Compound  Functional  Remark  Result
F_S defect in freestanding single-layer 2H-WS2 at −2% biaxial strain  rev-vdW-DF2  not checked against measurements  ΔH_f of the neutral defect from F2 gas and α-S -0.20 eV
Nb on W's site beside P on Se's site in free-standing monolayer 2H-WSe2  rev-vdW-DF2  depends on the cell's size; a lower bound, as the guest's own compounds aren't counted; not checked against measurements  formation energy when neutral (W-rich, with Nb from bcc Nb and P from black P) -0.09 eV; formation energy when neutral (Se-rich, with Nb from bcc Nb and P from black P) -0.83 eV